Calculated properties

1. InGaZnO4 [P2/m, monoclinic], zinc–zinc complex (Zn_Ga–Zn_Ga), ordered cations, ground-state configuration in each charge state: HSEsol (remark: not checked against measurements) relaxation volume (charge -1, Fermi level at the valence band top) 4.6 Å³, relaxation volume (charge -1, Fermi level at the conduction band bottom) 0.9 Å³
2. single copper adatom on copper (111) with a quarter-monolayer sulfur coverage: RPBE (remark: the same calculation in r2SCAN+rVV10 missed its lab check on metal adatoms; the added element's arrangement is assumed) adsorption energy from the free atom (negative if bound) -2.891 eV